First-principles data

With r2SCAN, we obtain for O at an interstitial site near the interface between (1-100)-oriented 4H-SiC and its SiO₂ overlayer (0.1 Å deep in a-SiO₂ from interface 2, 1 C + 2 Si bonded in charge state +2, 2 Si bonded in charge state -2) (remark: one site in one model; the same calculation in HSE06 missed its lab check) a thermodynamic transition level ε(+1/0) relative to the 4H-SiC valence band maximum of 0.69 eV.